Simulation summary

[r2SCAN+U] spinel CoRh2O4: magnetization M = 0.00 Bohr magnetons per atom
[r2SCAN] orthorhombic Ba2SiO4: density = 5.44 g/cm^3, decomposition energy (negative if stable) = -76 meV per atom, crystal binding energy relative to isolated atoms = 6.14 eV atom⁻¹ [measured: density 5.48 g/cm³ (Eu2+-activated phosphor)]
[r2SCAN+rVV10] SrFeTeO6 (C2): magnetization M = 0.00 Bohr magnetons per atom
[r2SCAN] In2Ti2O7 (Fd-3m): average volume per atom = 11.2 A^3/atom
[r2SCAN+rVV10] Cu2Hg3S4 (Pbcn): magnetization M = 0.00 Bohr magnetons per atom
[r2SCAN] Nb2FeB2 (P4/mbm), (100) surface: work function = 4.33 eV
[the study of a defect (r2SCAN+rVV10, against HSE06's band edges)] In2TeSe4 (I4/m), Ru_{Te} center: defect formation energy at mid-gap under the most favorable growth conditions = 2.96 eV
[r2SCAN+rVV10] La2(CN2)NCl (Cmmm): calculated VBM–CBM gap = 2.07 eV
[r2SCAN] La3AlS6 (Cmc21), (110) surface: ionisation energy = 5.14 eV
[G₀W₀@r2SCAN] Ba2Ho(BO3)2Cl (P21/m), atoms: as cut, against: CdTe (remark: 4f levels left out): calculated G₀W₀ quasiparticle band gap = 6.85 eV
[r2SCAN] alpha-Ta5Si3 (I4/mcm), Cl_{i} center: E_bind (single Cl interstitial) = -4.51 eV, relaxation volume Ω_rel of an interstitial chlorine atom = 19.9 Å3, change in total magnetization of the cell upon insertion of one Cl atom = 0.00 μ_B
[a learned potential, on slabs that it relaxed and DFT didn't] Zr5MnSb2 (I4/mcm): mean surface energy γ of the equilibrium morphology (slabs relaxed by ML force field, not by DFT) = 1.698 J m⁻², area fraction of the dominant facet family in the Wulff shape (MLIP-relaxed slabs, no DFT relaxation) = 27 %, equilibrium crystal shape (ECS) flatness (slabs relaxed by ML potential, not DFT) = 1, equilibrium crystal shape (ECS) elongation from MLFF-relaxed slabs without DFT relaxation = 1.12, equilibrium morphology sphericity (slabs optimised by ML potential, not by DFT) = 0.97
[r2SCAN] Sc4ZrN5 (C2/m): E_form = -2.17 eV atom⁻¹
[the study of adsorption in HSE06 (starting from r2SCAN+rVV10's structures)] InAsTe3 (P21/m), (001) surface (remark: at this coverage): hybrid-DFT (HSE06) adsorption energy for *H = 0.79 eV
[a hydrogen-like model (on r2SCAN+rVV10's band mass)] Hg2CdTe2S (Cmc21), interstitial Cd (remark: a hydrogen-like estimate): position of the defect's donor level below E_CBM = 0.00 eV, energy separation between the deepest defect level and the nearest band edge = 0.01 eV
[r2SCAN+rVV10] Ta3SiTe6 (Pnma): calculated VBM–CBM gap = 0.00 eV